Compound  Space group  Case  Theory  Remark  Result
tetragonal La2FeAlO6 (100)  I4/m  d_slab = 10.8 Å  r²SCAN+rVV10  not the ground state  ionisation energy 5.35 eV
orthorhombic Ag2Te3 (001)  Immm  d_slab = 9.9 Å  r²SCAN+SOC  doubtful: it includes the strain energy of another functional's geometry  surface energy σ 0.15 J/m²